With DFT (PBEsol), we obtain for the (010) face of CrMnAs2 (Pmc2_1) (6.1 Å film) a magnetization M of 1.17 μB per atom.

Calculations on HfVTe4 (P2/m) with rev-vdW-DF2 yield a volume per atom of 27.4 Å³/atom.

Calculations on scandium niobate (ScNbO4) (Pmn2_1) with DFT (PBEsol) yield a unit-cell parameter a of 3.384 Å, a lattice constant b of 7.555 Å, a lattice constant c of 5.302 Å, a mass density of 4.945 g/cm^3, an average distance from each atom to its closest neighbor of 1.959 Å and a min. internuclear distance of 1.837 Å.

Calculations on alpha-titanium(III) oxide with DFT (PBE) yield a formation energy of -2.91 eV per atom. Experiment gives Ti2O3 (R-3c) a formation enthalpy of -1537 kJ/mol (298 K).

Calculations on Ga2AsN (P-4m2) with r2SCAN+D4 yield a volume per atom of 16.3 Å³/atom.

With DFT (LDA), we obtain for the (10-10) face of NbMnGe (P-62m) (11.0 Å film) a DOS near E_F (about ±0.2 eV) of 0.892 states/eV per atom, a spin polarisation in the vicinity of the Fermi level of -0.82 % and a maximum atom-resolved spin moment of 2.251 Bohr magnetons.

Calculations on Cd substituting for Sc in ScSbO4 (I-4) (1 in 8) with DFT (PBE) (remark: doubtful: it includes the strain energy of another functional's geometry) yield an energy of substitution of 8.32 eV.

Calculations on the (100) face of TiPtSi2 (Pmn2_1) (8.1 Å film) with optB88-vdW yield a work function Φ of 4.69 eV.